First-principles data

We ran LDA on SnPt3S8 (P-3m1, no. 164) (remark: doubtful: it includes the strain energy of another functional's geometry) and found that its SnS2–PtS2 mixing energy (P-3m1 endmembers as reference) is -11.07 meV/atom.